| compound | symmetry | case | method | result |
|---|---|---|---|---|
| Ba4Zr3S10 | I4/mmm | +1.5% uniaxial strain along [110] | PBEsol | volume per atom 25.7 Å³/atom |
| tetragonal Ag₂Al₃Cu | P4/mmm, tetragonal | in the Rh₂CuAl₃ lattice | SevenNet-l3i5 (machine-learned potential) | elastic modulus C44 66.58 GPa; VRH Poisson's ratio 0.429 |